DFT results

[r2SCAN+rVV10] Ta-ended TaN (10−12) (tungsten carbide structure) with a Ba (110) overlayer (remark: this method failed its lab check): ideal work of separation = 1.94 J m-2, work of adhesion (capped at twice the metal surface energy) = 0.80 J m-2, wetting angle = 0 °
[r2SCAN+rVV10] orthorhombic MoO3 (100) on top of tetragonal CdZnTe2 (100) [zincblende (110)]: ideal work of separation = 0.19 J m-2, shortest distance across the interface = 3.06 Å, interface dipole potential = 1.12 eV
[r2SCAN+rVV10] chalcopyrite MgGeP2 (100) on top of TiO2 (112) (I4_1/amd): ideal work of separation = 0.96 J m-2, shortest distance across the interface = 1.95 Å, interface dipole potential = -0.21 eV
[r2SCAN+rVV10] hexagonal MoSe2 (0001) on top of rhombohedral MgPdF6 (0001): ideal work of separation = 0.47 J m-2, shortest distance across the interface = 2.95 Å, interface dipole potential = -2.92 eV
[r2SCAN+rVV10] WC-type ZrTe (11-20) on top of cubic BaF2 (111) (remark: this method failed a lab check: work of separation): ideal work of separation = 0.76 J m-2
[r2SCAN+rVV10] Cu(111) on VN(110) (rock salt structure): ideal work of separation = 2.67 J m-2, work of adhesion (capped at twice the metal surface energy) = 2.67 J m-2, wetting angle = 64 °, interface spacing = 2.02 Å
[r2SCAN+rVV10] LaAlO3 (10−14) (rhombohedral perovskite type) with a Zn (0001) overlayer (remark: this method failed a lab check: a work of adhesion's change between two substrates): ideal work of separation = 0.80 J m-2, work of adhesion (capped at twice the metal surface energy) = 0.80 J m-2, wetting angle = 67 °
[r2SCAN+rVV10] cubic Nb3Pt (110) on top of tetragonal SrGa4 (103): ideal work of separation = 3.15 J m-2, shortest distance across the interface = 2.55 Å, contact potential difference Φ(Nb3Pt) − Φ(SrGa4) = -0.07 eV
[r2SCAN+rVV10] hexagonal perovskite Ba5Ta4O15 (0001) on top of hexagonal MoS2 (0001): ideal work of separation = 0.38 J m-2, shortest distance across the interface = 3.47 Å, interface dipole potential = -0.72 eV
[r2SCAN+rVV10] Mg2SiO4 (100) (olivine type) with an Au (001) overlayer (remark: this method failed a lab check: a work of adhesion's change between two substrates): ideal work of separation = 0.88 J m-2, work of adhesion (capped at twice the metal surface energy) = 0.88 J m-2, wetting angle = 111 °
[r2SCAN+rVV10] cubic ZnSe (110) on top of tetragonal MgSiAs2 (110), lattice match 2: work of separation W_sep = 0.60 J m-2, minimum film–substrate interatomic distance = 2.35 Å, interface dipole energy = 0.12 eV
[r2SCAN+rVV10] cubic BP (100) on top of orthorhombic GeS (100): ideal work of separation = 2.11 J m-2, shortest distance across the interface = 1.83 Å, interface dipole potential = 0.32 eV